Simulation summary

compound & symmetry & method & remark & formation energy [eV per atom] \\
\hline
Ba2LaSbO6 & R-3 & DFT-PBE & - & -2.60 \\
Ca2FeVO6 & P4/mmm & DFT-PBE & doubtful: it includes the strain energy of another functional's geometry & -2.36 \\
FeAuSi2 & Pmn21 & DFT-PBE & - & -0.10 \\
CdNiTe2 & Cm & DFT-PBEsol & - & -0.09 \\